Simulation summary

At the HSE06 level, substitutional germanium on the phosphorus site in cubic BP (remark: this charge state isn't settled) shows a nearest-neighbour Ge–B distance, charge state +1 of 2.01 Å, a Δr(Ge) from the lattice site, q = +1 of 0.06 Å, a nearest-neighbour Ge–B distance, charge state 0 of 2.02 Å and a Δr(Ge) from the lattice site, q = 0 of 0.04 Å.